## BN in F-43m, C on N's site next to a vacancy of N, charge -1, spin 1/2, about Cs symmetry, nucleus: B with 3 N at 1.53 to 1.60 Å, with the most spin
HSE06 hybrid DFT results
remark: in a test radical the isotropic part was over 25% off the all-electron value
isotropic ¹¹B hyperfine coupling constant: 193 MHz
dipolar hyperfine coupling T of ¹¹B (A∥ = a_iso + 2T): 20.5 MHz

## clean Al(111) surface, F atom (in C4F4; bonded to C; one of 4 alike) of reacted hexafluorobutadiene (split into 2 × F (on Al) and C4F4 (on Al)), adsorbate coverage of 0.91 per nm²
PBEsol ΔSCF on r2SCAN+rVV10 geometries results
remark: not checked against measurements; other products may be lower
core-level F 1s binding-energy shift (relative to F bonded to C in gaseous C4F6, a weighted mean over 6 such atoms, after adding the adsorbate-free surface's work function): -4.64 eV

## NbC in Fm-3m, Cl trapped at a vacancy of C
RPBE on rescaled r2SCAN geometries results
remark: not checked against measurements; the small cell strains the interstitial, raising its energy
log₁₀(N_vac/N_host) for a trapped Cl fraction of 0.5 at T = 100 °C: -59.7
log₁₀(N_vac/N_host) for a trapped Cl fraction of 0.5 at T = 400 °C: -32.5
log₁₀(N_vac/N_host) for a trapped Cl fraction of 0.5 at T = 800 °C: -19.9

## monoclinic HfO2 in P21/c, Sc on Hf's site next to Si on Hf's site, charge 0, spin 1/2, about C1 symmetry, nucleus: Hf with 7 O at 2.03 to 2.25 Å, 2.21 Å from the atom with the most spin
HSE06 hybrid DFT results
remark: a lower, rearranged state exists; the isotropic part lacks core polarization
¹⁷⁷Hf A-tensor eigenvalue of smallest magnitude: -20.8 MHz
hafnium-177 hyperfine interaction tensor eigenvalue with the middle absolute value: -22.1 MHz
largest-magnitude principal value of the ¹⁷⁷Hf hyperfine tensor: -23.5 MHz

## Ta₄N₅ in I4/m, #87, Li_{Ta}
r2SCAN meta-GGA results
remark: not checked against measurements
solution energy of Li relative to bulk Li and bulk Ta: -0.07 eV

## reaction Co(iPr-amd)2(g) + 4 SiH3Cl(g) → CoSi2(s) + 2 HiPr-amd(g) + 2 SiCl2(g) + 5 H2(g), HiPr-amd: N,N'-diisopropylacetamidine, iPr-amd: N,N'-diisopropylacetamidinate
ωB97M-V with measured sublimation enthalpies and rev-vdW-DF2's formation energy of the solid results
remark: this method missed its lab check
ΔHr at 298 K: -0.19 eV

## α-gallium nitride, B_{Ga}–Cd_{Ga} complex, charge -1, C1 symmetry, local vibrational mode: the 4th highest of 7, in a phonon gap
r2SCAN meta-GGA results
mode kinetic energy fraction on N at 1.71 Å from the defect's B: 0.37
mode kinetic energy fraction on the defect B: 0.26
mode kinetic energy fraction on N at 1.69 Å from the defect's B: 0.18
vibration angle of the defect's B atom with respect to the c-axis: 24 deg

## Si₂H₆* → SiH₃SiH₂* + H* on a RuSi(110) slab (CsCl type, Ru/Si-terminated) with a preadsorbed O coverage of 13.4 nm⁻², surface cell area 0.97 nm²
r2SCAN+rVV10//rev-vdW-DF2 results
remark: the same calculation in rev-vdW-DF2 missed its lab check on clean surfaces' barriers; the layer has a lower arrangement that the search missed; the saddle has no imaginary mode on a rigid slab; the surface itself rearranges; may include a further rebuilding of the surface; DFT didn't follow the whole path; it binds differently on the clean surface
ΔEa,app (covered − clean), with gas-phase reference states: 2.22 eV

## the reaction RuCp(CO)* → Ru(CO)* + (Cp)* on Ru(10-15)
harmonic transition-state theory on RPBE//rev-vdW-DF2 results
remark: an adsorbate's ring lies on the surface, and has nearly left its metal
log10 of the forward rate constant in s⁻¹ at 200 °C: 4.5
log10 of the forward rate constant in s⁻¹ at 300 °C: 6.0
log10 of the forward rate constant in s⁻¹ at 400 °C: 7.1

## sulfur-doped AlAs (F-43m) with a dopant concentration of 6.8×10²⁰ atoms/cm³ (3.12% of the arsenic replaced), regularly spaced neutral dopants, constrained to the pristine r2SCAN cell, no SO coupling
TASK on r2SCAN geometries results
remark: not checked against measurements
EF − E_CBM of the pure host at equal electron concentration with a homogeneous compensating background charge: 0.357 eV

## MoOBr adsorbed on Mo/Si-terminated tetragonal MoSi2(110)
rev-vdW-DF2 results
ΔZPE of adsorption: 0.05 eV
Bader charge on the adsorbate (net): -0.74 e
ΔΦ (after minus before adsorption) at one adsorbate per 1.25 nm²: 0.10 eV
largest harmonic frequency of the adsorbed species: 727 cm⁻¹

## amorphous oxide with a metal composition of In:Ga:Zn = 1:1:2, Zn atom (bonded to 4 O; 3.44 Å from the defect) at an O vacancy (charge 0; the missing O was bonded to 2 Ga and 1 Zn; nearest metals Zn at 1.5 Å, Ga at 1.8 Å, Ga at 2.1 Å, Zn at 3.1 Å and Zn at 3.3 Å)
r2SCAN meta-GGA results
remark: such values missed their lab check; a learned potential made the glass; includes a lasting rearrangement of the glass
⁶⁷Zn quadrupolar coupling constant C_Q: -11.3 MHz
quadrupole asymmetry parameter η: 0.71

## wurtzite zinc oxide in P6₃mc, #186, Li_{Zn}–S_{O} complex, most favourable atomic arrangement for each defect charge
HSE06 hybrid DFT results
remark: its two charges lie on unlike sites or axes; not checked against measurements
thermodynamic transition level ε(+1/-1) relative to the valence band maximum at a hydrostatic volumetric strain of -1.5%: 0.948 eV
thermodynamic transition level ε(+1/-1) relative to the valence band maximum at a hydrostatic volumetric strain of +1.5%: 0.997 eV
(+1/-1) charge transition level above the VBM at -2% biaxial strain in the (001) plane: 0.900 eV
(+1/-1) charge transition level above the VBM at +2% biaxial strain in the (001) plane: 1.055 eV
CTL (+1/-1) from the valence band edge at -1% strain, [100] uniaxial loading, most favourable orientation: 0.943 eV
CTL (+1/-1) from the valence band edge at +1% strain, [100] uniaxial loading, most favourable orientation: 0.970 eV

## Ge on W's site in amorphous WSi2, mean over sites
r2SCAN meta-GGA results
remark: not checked against measurements; a learned potential made the glass
energy of substitution with Ge and W chemical potentials taken from the bulk elements: 1.95 eV

## β-Si3N4(0001) with 6.0 Cl and 6.0 NH per nm², etch step (*N)2(*NH)SiCl + HF(g) + HF(g) → (*N)(*NH)SiClF + *NH + HF(g) (HF breaking the Si-N back bond (to *N), with a second HF as the proton's relay), 1.50 nm² cell
r2SCAN+rVV10 results
remark: not checked against measurements
pre-reaction coadsorption energy of the two molecules (negative values indicate binding): -0.61 eV
ΣE(isolated products) − ΣE(isolated reactants): 0.23 eV
ΔE on going from isolated reactants to isolated products at the preferred site among those tested: -0.10 eV
energy of the adsorbed products relative to the separated reactants: -0.01 eV

## amorphous oxide with a metal composition of In:Ga:Zn = 1:1:4, O atom (bonded to 2 In and 2 Zn; 3.83 Å from the defect) at an O vacancy (charge +2; the missing O was bonded to 1 In, 1 Ga and 2 Zn; nearest metals Zn at 2.1 Å, Zn at 2.3 Å, Ga at 2.3 Å, In at 2.6 Å and Ga at 2.9 Å)
LAK on r2SCAN geometries results
remark: such values missed their lab check; a learned potential made the glass
C_Q(¹⁷O): -1.94 MHz

## a free-standing (101) film of 8 cation layers cut from polar orthorhombic (Pca21) Hf0.5Zr0.5O2, polar axis c, Hf and Zr in alternate planes, with 1 HCl taken up on each face per 37 Å² cell
r2SCAN+rVV10 results
remark: not checked against measurements; it may have no barrier to the lower form; sensitive to the arrangement of H; only metastable
vacuum level offset ΔE_vac (positive polar face minus negative polar face): -1.93 eV

## amorphous In-Zn oxide (In:Zn = 1:2), O atom (bonded to 2 In and 2 Zn; 3.04 Å from the defect) at interstitial H (charge +1; as a hydroxyl; nearest metals Zn at 2.4 Å, Zn at 2.5 Å, Zn at 2.6 Å, In at 2.7 Å and Zn at 3.0 Å)
HSE06 on r2SCAN geometries results
remark: such values missed their lab check; a learned potential made the glass
C_Q(¹⁷O): -3.43 MHz

## TiTaN2 in I41/amd, Na on Ta's site, an ordered alloy
PBEsol on r2SCAN geometries results
remark: not checked against measurements
solution energy of Na relative to bulk Na and bulk Ta: 1.13 eV

## reaction Cu(cyclo[CH2CH2CHCHCH2CHCHCH])(hfac)* → Cu(hfac)* + cyclo[CH2CH2CHCHCH2CHCHCH]* on Al/Cu-terminated η2-CuAl(001) (axes b < c < a), hfac: hexafluoroacetylacetonate
rev-vdW-DF2 results
remark: this method puts whole depositions too far uphill; close to its periodic image, so may depend on the cell's size
surface reaction energy ΔE, each adsorbate in its own cell: -0.20 eV

## C in Fd-3m, vanadium (V, which isn't a vacancy) on C's site, charge -1, spin 1, about Td symmetry
HSE06 hybrid DFT results
spin population summed over all C atoms: 0.31 electrons
spin population summed over all V atoms: 1.69 electrons

## W on Zn's site with added H near the interface of amorphous Al2O3 on amorphous InGaZn4O7, 0.0 Å into the amorphous Al2O3 from interface 1
HSE06 hybrid DFT results
remark: one site in one model; the passivant doesn't stay bonded at the defect; its depth differs with its charge; this method missed its lab check
Fermi contact coupling of 183W at the atom carrying the most spin, charge state +3: -153.4 MHz

## H abstraction from adsorbed Hhfac, leaving hfac* and H*, on the (100) surface of Rh, Hhfac: hexafluoroacetylacetone (enol), hfac: hexafluoroacetylacetonate
r2SCAN+rVV10//rev-vdW-DF2 results
remark: the same calculation in rev-vdW-DF2 missed its lab check
ETS − EIS, with the adsorbed reactant as initial state: 0.95 eV
TS energy vs. gas-phase reactant: -2.11 eV

## amorphous SiO_x (x = 1.75) in a supercell of composition Si₄₀O₇₀, reaction Si-Si + HCl → Si-Cl + H-Si of one molecule with one Si-Si bond, typical-bond average, N = 3
r2SCAN on r2SCAN+rVV10 geometries results
remark: the same calculation in r2SCAN+rVV10 missed its lab check on reaction energies; the glass is a bond-switching model; many such bonds gave no path
reaction energy ΔE referenced to the isolated molecule and the bare glass, negative if favorable: 0.47 eV

## silicon in Fd-3m, #227, Ir_Si at the 30° Shockley partial, Burgers vector 1/6⟨112⟩, line along ⟨110⟩, glide plane (111), core structure: glide set, with its core atoms paired along the line, one defect per 15.4 Å of line
r2SCAN meta-GGA results
remark: not checked against measurements
core-site defect level (0/-1) above bulk Ev: 0.23 eV
(+1/0) transition level above the bulk valence band maximum for the defect in bulk material: 0.45 eV
(0/-1) transition level above the bulk valence band maximum for the defect in bulk material: 0.76 eV

## amorphous oxide with a metal composition of In:Ga:Zn = 10:1:1, O atom (bonded to 3 In and 1 Ga; 3.09 Å from the defect) at an O vacancy (charge 0; the missing O was bonded to 2 In and 1 Ga; nearest metals Ga at 1.5 Å, In at 1.6 Å, In at 2.3 Å, In at 3.2 Å and In at 3.5 Å)
HSE06 on r2SCAN geometries results
remark: such values missed their lab check; a learned potential made the glass
C_Q(¹⁷O): -3.69 MHz

## β-gallium oxide in C2/m, #12, Hf_{Ga}–Oᵢ complex, charge 0, spin 1/2, on the Ga site with 6 O at a mean 2.00 Å, about C1 symmetry, nucleus: O with 2 Ga at 1.86 to 1.92 Å, 1 Hf at 2.05 Å and 1 O at 2.05 Å, 2.05 Å from the atom with the most spin
r2SCAN on HSE06 geometries results
remark: this charge is never the stable one
¹⁷O CQ: -2.36 MHz
Voronoi atomic spin population ρ: 0.263 electrons

## amorphous oxide with a metal composition of In:Ga:Zn = 3:2:1, Ga atom (bonded to 4 O at 1.81 to 1.87 Å), pristine structure from quench run 3
HSE06 on r2SCAN geometries results
remark: such values missed their lab check; a learned potential made the glass
⁷¹Ga quadrupole coupling constant (C_Q): -16.0 MHz

## hydroxylated bixbyite In2O3(111), with 3.4 bridging OH per nm², Si atom (in C4H12NSi; bonded to 2 H and N, and to O of the surface) of the adsorbed product of the step O-H* + SiH2(NEt2)2 → O-SiH2(NEt2)* + HNEt2, coverage 0.56 per nm²
r2SCAN ΔSCF on r2SCAN+rVV10 geometries results
remark: its lab check passed, but had no case like this; the product may have lower forms
Si 2p3/2 binding energy (referenced to the vacuum level of the adsorbate-free surface, calibrated to one measured line): 105.24 eV

## carbon-doped GaP (F-43m) with a dopant concentration of 7.7×10²⁰ atoms/cm³ (3.12% of the gallium replaced), regularly spaced neutral dopants, constrained to the pristine r2SCAN cell, no SO coupling
r2SCAN meta-GGA results
remark: not checked against measurements
energy of the L-point electron valley measured from the conduction-band edge, without doping: 0.184 eV
conduction band energy at the Γ point with respect to the CBM in the pristine host: 0.486 eV
Δ(EΓ − Ec) of the Γ conduction valley on doping: 0.050 eV

## the reaction N2H4* → NH2NH* + H* on Mo(110) precovered with 2.3 acac per nm², 1.75 nm² cell, acac: acetylacetonate
harmonic transition-state theory on rev-vdW-DF2 results
remark: this method missed its lab check on clean surfaces' barriers; the layer has a lower arrangement that the search missed; any barrier to entering the layer is left out
base-10 logarithm of the reaction probability per incident gas molecule at 300 °C, if not blocked by the layer: 0.0

## diamond-cubic Ge in Fd-3m, Co on Ge's site, neutral, 1 unpaired electron, 1e20 defects/cm³
r2SCAN + T-matrix and Boltzmann transport results
remark: this method missed its lab check; leaves out scattering by the defect's spin or reorientation
drop in κ_lat at T = 300 K: 44 %
thermal resistivity increment ΔW (300 K): 13 m K/kW